DFT results

With r²SCAN+rVV10, we obtain for TiVS4 in bilayer form a normal stiffness of 71.6 GPa/nm, a shear stiffness of 25.2 GPa/nm and a gap between the layers' outermost nuclei of 2.91 Å. With r²SCAN+rVV10, we obtain for LiTa2S4 in bilayer form a normal stiffness of 68.5 GPa/nm, a shear stiffness of 20.2 GPa/nm and a gap between the layers' outermost nuclei of 2.95 Å. With r²SCAN+rVV10, we obtain for FeCl2 in bilayer form (remark: this method failed a lab check: normal stiffness) a normal stiffness of 46.9 GPa/nm. With r²SCAN+rVV10, we obtain for bilayer ScAgP2Se6 a normal stiffness of 42.2 GPa/nm, a shear stiffness of 15.8 GPa/nm and a gap between the layers' outermost nuclei of 3.22 Å. With r²SCAN+rVV10, we obtain for bilayer GaSe (space group 194) a normal stiffness of 43.1 GPa/nm, a shear stiffness of 11.3 GPa/nm and a gap between the layers' outermost nuclei of 3.32 Å. Calculations on bilayer Ta2PdS6 with r²SCAN+rVV10 yield a normal stiffness of 63.4 GPa/nm, a shear stiffness of 26.0 GPa/nm and a gap between the layers' outermost nuclei of 2.27 Å. Calculations on YCI in bilayer form with r²SCAN+rVV10 (remark: this method failed a lab check: normal stiffness) yield a normal stiffness of 40.8 GPa/nm. With r²SCAN+rVV10, we obtain for bilayer As (remark: this method failed a lab check: normal stiffness) a normal stiffness of 24.8 GPa/nm. Calculations on AlSe in bilayer form with r²SCAN+rVV10 yield a normal stiffness of 39.6 GPa/nm, a shear stiffness of 10.2 GPa/nm and a gap between the layers' outermost nuclei of 3.37 Å. With r²SCAN+rVV10, we obtain for VNi2Te2 in bilayer form a normal stiffness of 57.4 GPa/nm, a shear stiffness of 17.0 GPa/nm and a gap between the layers' outermost nuclei of 3.39 Å. With r²SCAN+rVV10, we obtain for bilayer Al2Te5 a normal stiffness of 35.1 GPa/nm, a shear stiffness of 14.5 GPa/nm and a gap between the layers' outermost nuclei of 2.72 Å. Calculations on bilayer Bi4Te3Se3 with r²SCAN+rVV10 yield a normal stiffness of 34.0 GPa/nm, a shear stiffness of 15.6 GPa/nm and a gap between the layers' outermost nuclei of 2.94 Å. With r²SCAN+rVV10, we obtain for Ni2SbTe2 in bilayer form a normal stiffness of 45.4 GPa/nm, a shear stiffness of 29.2 GPa/nm and a gap between the layers' outermost nuclei of 2.97 Å. With r²SCAN+rVV10, we obtain for PbBi2Te4 in bilayer form a normal stiffness of 29.5 GPa/nm, a shear stiffness of 17.3 GPa/nm and a gap between the layers' outermost nuclei of 2.94 Å. Calculations on CaB2Se6 in bilayer form with r²SCAN+rVV10 yield a normal stiffness of 106 GPa/nm, a shear stiffness of 14.7 GPa/nm and a gap between the layers' outermost nuclei of 2.06 Å. With r²SCAN+rVV10, we obtain for PtSe2 in bilayer form a normal stiffness of 40.0 GPa/nm, a shear stiffness of 36.0 GPa/nm and a gap between the layers' outermost nuclei of 2.80 Å.